First-principles data

r2SCAN+U+rVV10 run on TlMo2O2Cl7 [Pmmn] finished: field gradient Vzz (Tl) = 1.76 ×10²¹ V/m², field gradient's asymmetry (Tl) = 0.09, field gradient Vzz (Mo) = 4.11 ×10²¹ V/m², field gradient's asymmetry (Mo) = 0.47, quadrupole coupling size (Mo) = 2.19 MHz, highest NQR line (Mo) = 0.630 MHz
r2SCAN run on Rb2K3TeO6 [C2/m] finished: field gradient Vzz (Rb) = 12.5 ×10²¹ V/m², field gradient's asymmetry (Rb) = 0.11, quadrupole coupling size (Rb) = 40.3 MHz, highest NQR line (Rb) = 20.2 MHz, field gradient Vzz (Te) = -1.69 ×10²¹ V/m², field gradient's asymmetry (Te) = 0.36
r2SCAN+U run on KFeMo2O8 [P-3m1] finished: field gradient Vzz (K) = -2.72 ×10²¹ V/m², field gradient's asymmetry (K) = 0.00, quadrupole coupling size (K) = 3.97 MHz, highest NQR line (K) = 1.99 MHz, field gradient Vzz (Fe) = -0.77 ×10²¹ V/m², field gradient's asymmetry (Fe) = 0.01
r2SCAN run on ScRh4 [I4/m] finished: field gradient Vzz (Sc) = 0.39 ×10²¹ V/m², field gradient's asymmetry (Sc) = 0.00, quadrupole coupling size (Sc) = 2.10 MHz, highest NQR line (Sc) = 0.449 MHz, field gradient Vzz (Rh) = 2.26 ×10²¹ V/m², field gradient's asymmetry (Rh) = 0.62
r2SCAN+U run on TlNiPuF6 [P-31c] finished: field gradient Vzz (F) = 4.83 ×10²¹ V/m², field gradient's asymmetry (F) = 0.57
r2SCAN run on FeNiB [Pnma] finished: field gradient Vzz (B) = 0.32 ×10²¹ V/m², field gradient's asymmetry (B) = 0.72, quadrupole coupling size (B) = 0.316 MHz, highest NQR line (B) = 0.171 MHz
r2SCAN run on TiTaNi14 [P4/mmm] finished: field gradient Vzz (Ti) = 0.36 ×10²¹ V/m², field gradient's asymmetry (Ti) = 0.95, quadrupole coupling size (Ti) = 2.12 MHz, highest NQR line (Ti) = 0.411 MHz, field gradient Vzz (Ta) = 1.21 ×10²¹ V/m², field gradient's asymmetry (Ta) = 0.39
r2SCAN+rVV10 run on Fr2ScTe3 [Cmcm] finished: field gradient Vzz (Fr) = 8.55 ×10²¹ V/m², field gradient's asymmetry (Fr) = 0.42, field gradient Vzz (Sc) = 1.71 ×10²¹ V/m², field gradient's asymmetry (Sc) = 0.14, quadrupole coupling size (Sc) = 9.11 MHz, highest NQR line (Sc) = 1.95 MHz
r2SCAN run on Ba2PtZn6 [P-3m1] finished: field gradient Vzz (Ba) = 0.29 ×10²¹ V/m², field gradient's asymmetry (Ba) = 0.00, quadrupole coupling size (Ba) = 1.64 MHz, highest NQR line (Ba) = 0.819 MHz, field gradient Vzz (Zn) = -5.70 ×10²¹ V/m², field gradient's asymmetry (Zn) = 0.02
r2SCAN run on LaMgCo [Cmcm] finished: field gradient Vzz (La) = -6.48 ×10²¹ V/m², field gradient's asymmetry (La) = 0.24, quadrupole coupling size (La) = 32.3 MHz, highest NQR line (La) = 6.88 MHz, field gradient Vzz (Mg) = -0.63 ×10²¹ V/m², field gradient's asymmetry (Mg) = 0.14
r2SCAN run on Sc4IrAu2Zn [R-3m] finished: field gradient Vzz (Zn) = -1.75 ×10²¹ V/m², field gradient's asymmetry (Zn) = 0.00, quadrupole coupling size (Zn) = 5.16 MHz, highest NQR line (Zn) = 1.55 MHz
r2SCAN+rVV10 run on PdSnSe4 [P2/m] finished: field gradient Vzz (Sn) = -4.50 ×10²¹ V/m², field gradient's asymmetry (Sn) = 0.34
r2SCAN run on Mg2AgSn2 [Cmmm] finished: field gradient Vzz (Sn) = 2.27 ×10²¹ V/m², field gradient's asymmetry (Sn) = 0.18
r2SCAN+rVV10 run on Sr2AgAu3Sb4 [P-4m2] finished: field gradient Vzz (Sr) = 1.50 ×10²¹ V/m², field gradient's asymmetry (Sr) = 0.11, quadrupole coupling size (Sr) = 11.1 MHz, highest NQR line (Sr) = 1.85 MHz, field gradient Vzz (Ag) = -3.22 ×10²¹ V/m², field gradient's asymmetry (Ag) = 0.00
r2SCAN+U+rVV10 run on Rb3CdMn2Cl9 [P-3m1] finished: field gradient Vzz (Cd) = -0.182 ×10²¹ V/m², field gradient's asymmetry (Cd) = 0.00, field gradient Vzz (Mn) = 0.062 ×10²¹ V/m², field gradient's asymmetry (Mn) = 0.00, quadrupole coupling size (Mn) = 0.493 MHz, highest NQR line (Mn) = 0.148 MHz
r2SCAN run on CuAgZnAl [P4mm] finished: field gradient Vzz (Zn) = 1.28 ×10²¹ V/m², field gradient's asymmetry (Zn) = 0.00, quadrupole coupling size (Zn) = 3.78 MHz, highest NQR line (Zn) = 1.13 MHz, field gradient Vzz (Al) = 0.03 ×10²¹ V/m²